First-principles data

Crystal  Space group  Case  Theory  Remark  Result
Co2FeAl  Fm-3m  -3.6% uniaxial strain along [001]  HSE06 hybrid DFT  -  theoretical energy gap 0.0 eV
Ga4NP2Bi  R3m  -  DFT (PBEsol)  without LO-TO splitting  top zone-centre optical mode 603 cm⁻¹